First-principles data

A (100) film of LaPtRhGe2 (about 8 Å thick (on the ordered crystal's own axes)) was studied in DFT-HSE06, where its E_vac − EF equals 4.0 eV.
The (101) surface of Ag5Cu4 [I4/mmm] (11.3 Å film) was studied in r2SCAN+SOC, where its E_vac − EF equals 4.2 eV.
Within optB88-vdW, a nanosheet of Nb3Se2 [I4/mmm, tetragonal] (1 layer) is found to have an E_vac − EF of 4.3 eV.
the Nb4N5 (100) surface [I4/m, tetragonal] (3.4 Å film) was studied in DFT-HSE06, where its E_vac − EF equals 3.0 eV.